{"compound": "3C-SiC (space group F-43m) doped with 1.5×10²¹ cm⁻³ Ga occupying 3.12% of the Si sites", "system": "non-SOC calculation, ordered array of neutral impurities, host at its undoped r2SCAN lattice constants", "method": "r2SCAN meta-GGA", "remark": "the same calculation in HSE06 missed its lab check", "computed change in the band gap (undoped host with as many holes in jellium) [eV]": 0.039, "optical effective mass (undoped host with as many holes in jellium) [m_e]": 0.714, "unscreened plasma energy (undoped host with as many holes in jellium) [eV]": 1.71}
{"compound": "4H-SiC (P63mc) with Sb on 2.78% of the Si sites (1.3×10²¹ cm⁻³)", "system": "periodic array of neutral dopants, site beside 4 C (quasi-cubic), at the undoped r2SCAN lattice, site symmetry 3m, no spin-orbit coupling", "method": "r2SCAN meta-GGA", "remark": "the same calculation in HSE06 missed its lab check; another form is close in energy, and other methods may prefer it", "computed change in the band gap (undoped host with as many electrons in jellium) [eV]": -0.012, "optical effective mass (undoped host with as many electrons in jellium) [m_e]": 0.443, "unscreened plasma energy (undoped host with as many electrons in jellium) [eV]": 2.05}
{"compound": "GaN in the P63mc structure containing 6.1×10²⁰ tin impurities per cubic centimeter on 1.39% of the gallium lattice positions", "system": "non-SOC calculation, ordered array of neutral impurities, host at its undoped r2SCAN lattice constants", "method": "LAK on r2SCAN geometries", "remark": "the same calculation in HSE06 missed its lab check", "computed change in the band gap (undoped host with as many electrons in jellium) [eV]": -0.010, "rise of the absorption edge (undoped host with as many electrons in jellium) [eV]": 1.041, "optical effective mass (undoped host with as many electrons in jellium) [m_e]": 0.373, "unscreened plasma energy (undoped host with as many electrons in jellium) [eV]": 1.50}
{"compound": "3C-SiC (space group F-43m) with 0.926% of the C atoms replaced by N (4.5×10²⁰ cm⁻³)", "system": "non-SOC calculation, ordered array of neutral impurities, host at its undoped r2SCAN lattice constants", "method": "r2SCAN meta-GGA", "remark": "the same calculation in HSE06 missed its lab check", "computed change in the band gap (undoped host with as many electrons in jellium) [eV]": -0.004, "optical effective mass (undoped host with as many electrons in jellium) [m_e]": 0.326, "unscreened plasma energy (undoped host with as many electrons in jellium) [eV]": 1.38}